Calculated properties

According to r2SCAN+rVV10//rev-vdW-DF2, hexagonal molybdenum phosphide (remark: not checked against measurements) has an energy of formation (from solid Mo and black phosphorus) of -0.73 eV per atom. At the PBEsol level, Gd-doped polar orthorhombic Hf₀.₅Zr₀.₅O₂ (Pca2₁) with Gd on 12.5% of cation sites and charge-compensating vacancies on 3.12% of O sites ((001) thin film under +2% epitaxial strain, equal biaxial, one Hf₁₄Zr₁₄Gd₄O₆₂ SQS supercell, single-domain, Cartesian 1 along the longest lattice vector of the polar cell, 3 along +P with fluorite as the zero of polarization) (remark: not checked against measurements) shows an elastic constant C11 of 234 GPa, an elastic constant C22 of 321 GPa, an elastic constant C33 of 324 GPa, an elastic constant C23 of 105 GPa, an elastic constant C13 of 81 GPa and an elastic constant C12 of 75 GPa. According to transition-state theory on ωB97M(2)//PBE0-D3(BJ), the gas-phase reaction AuMe3(PMe3) + HF → AuMe2F(PMe3) + CH4 (remark: not checked against measurements; the barrier from the reactants' complex may be much higher) has a log10 of the rate per molecule in s⁻¹ under 100 Pa of the co-reactant (200 °C) of -4.4, a log10 of the rate per molecule in s⁻¹ under 100 Pa of the co-reactant (300 °C) of -3.1 and a log10 of the rate per molecule in s⁻¹ under 100 Pa of the co-reactant (400 °C) of -2.2. At the scalar-relativistic CCSD(T) level, an isolated pair of neutral Zn and Tl atoms (lowest electronic state found, relative to the separate atoms) (remark: not checked against measurements; lacks spin-orbit coupling, which matters here) shows an interaction energy (1.1 Å apart) of 130.7 eV, an interaction energy (1.2 Å apart) of 83.16 eV, an interaction energy (1.3 Å apart) of 53.50 eV, an interaction energy (1.4 Å apart) of 34.85 eV, an interaction energy (1.5 Å apart) of 22.76 eV and an interaction energy (1.6 Å apart) of 14.88 eV. According to LAK ΔSCF on r2SCAN geometries, a metal with a share of the trapped electrons at an O vacancy holding one H (charge -1; with two electrons trapped on metals) in amorphous InGaZnO4 of low density (5.24 g/cm³) (remark: not checked against measurements; a learned potential made the glass; without the cell's charged background, about 0.2 eV higher per unit of positive charge; some sites may ionize in a larger cell; some sites include a lasting rearrangement of the glass; most sites are probably less stable than at charge +1) has a core-level In 3d binding-energy shift (relative to its element's mean in the defect-free film, mean over 23 sites where that is In) of -0.44 eV, a core-level In 3d binding-energy shift (relative to its element's mean in the defect-free film, lowest of 23 sites where that is In) of -1.23 eV, a core-level In 3d binding-energy shift (relative to its element's mean in the defect-free film, highest of 23 sites where that is In) of 0.33 eV, a core-level In 3d binding-energy shift (relative to its element's mean in the defect-free film, mean over the 12 sites where it's bonded to 3 O) of -0.37 eV and a core-level In 3d binding-energy shift (relative to its element's mean in the defect-free film, mean over the 9 sites where it's bonded to 4 O) of -0.61 eV. At the HSE06+rVV10 on r2SCAN+rVV10 geometries level, one Ir atom on a perfect hexagonal SiO₂ bilayer sheet without a substrate (as adsorbed, periodic sheet model with 84 atoms) shows a highest filled level relative to the vacuum (on the atom's side) of -5.50 eV and a lowest empty level relative to the vacuum (on the atom's side) of -3.38 eV. According to r2SCAN+rVV10, the reaction Si-O + HCl → Si-Cl + H-O of one molecule with one Si-O bond in porous low-k organosilicate glass (SiCOH) with two methyl groups per three Si atoms (simulated as Si₂₇C₁₈O₄₅H₅₄) (scission of one 1.63 Å bond chosen for its low-lying transition state, with 3 O and 1 C around the attacked silicon and 2 Si subtending 144° at the leaving oxygen) (remark: this method missed its lab check on reaction energies; the glass is a bond-switching model) has a reaction energy (from the free gas and the empty glass, negative if favourable) of -0.06 eV. According to ωB97M(2) with measured sublimation enthalpies, the reaction Rh(hfac)(CO)2(g) + 1/2 SiH4(g) → Rh(s) + 1/2 SiH3OC(CF3)(CHC(CF3)(O))(g) + 1/2 Hhfac(g) + 2 CO(g) (Hhfac: hexafluoroacetylacetone (enol), hfac: hexafluoroacetylacetonate) (remark: the same calculation in ωB97M-V missed its lab check) has a reaction enthalpy at 298 K of 0.51 eV. At the HSE06 on r2SCAN geometries level, vacancy-mediated silicon diffusion in titanium aluminum nitride (Ti₂AlN) in P6₃/mmc, No. 194 (substituting for Al, as a complex with a vacant Al site) (remark: not checked against measurements; a hybrid on so coarse a k-mesh is unreliable in a metal; activation energies built on it missed their lab check) shows a migration barrier (within the (001) plane) of 0.80 eV. According to RPBE, hcp Ca in P63/mmc (remark: not checked against measurements) has a squared Drude plasma energy (along a) of 9.81 eV² and a squared Drude plasma energy (along c) of 15.7 eV². According to B3LYP-D4/C-PCM with no outer waters, [Si(C₄H₄O₆)(OH)₃]⁻(aq) (trigonal bipyramidal, singlet, ligand bound by 1 alcohol O and 1 carboxyl O, protonated at alcohol O and carboxyl O; ligand, in any protonation state: L-tartrate) has a bond length from Si to the ligand's alcohol O of 1.698 Å, a bond length from Si to the ligand's carboxyl O of 1.935 Å, a shortest bond length from Si to hydroxide of 1.670 Å and a longest bond length from Si to hydroxide of 1.709 Å. At the LAK on r2SCAN geometries level, an O atom (bonded to 4 In at 2.06 to 2.45 Å) (the higher in coupling of 2 such) in non-crystalline In₂O₃ (pristine, quenched model 2) (remark: such values missed their lab check; a learned potential made the glass) shows a quadrupole coupling C_Q of ¹⁷O of 2.74 MHz.